Calculated properties

gas-phase reaction WCl5 + Si(OOH)(OSiH3)3 → W(OOSi(OSiH3)3)Cl4 + HCl, second reactant: a molecular model of a hydroperoxide; surface modeled: silica
functional: PW6B95-D3(BJ)//ωB97X-D3(BJ)
remark: not checked against measurements; the new group bends back onto the metal, which a surface may not allow; strong spin-orbit coupling is left out
H(products) − H(reactants) at 298 K: -40.1 kJ mol⁻¹

gas-phase reaction (CH3)2NNH2 → CH3NNH2 + CH3
functional: CCSD(T)//PBE0-D3(BJ)
remark: not checked against measurements
298 K enthalpy of reaction: 268.3 kJ mol⁻¹

gas-phase reaction Ir(C5Me5)(chd) + H2 → IrH(chd) + C5Me5H, chd: 1,3-cyclohexadiene
functional: ωB97M(2)//PBE0-D3(BJ)
remark: not checked against measurements
molar enthalpy of reaction, Δ_rH_m, at 298 K: 292.2 kJ mol⁻¹

O-transfer channel of the gas-phase RhCl(CO) + N$_2$O reaction leading to RhOCl(CO) + N$_2$
functional: PBE0-D3(BJ)//ωB97X-D3(BJ)
remark: the same calculation in ωB97M-V missed its lab check on transition metals' reaction enthalpies
H(products) − H(reactants) at 298 K: -100.3 kJ mol⁻¹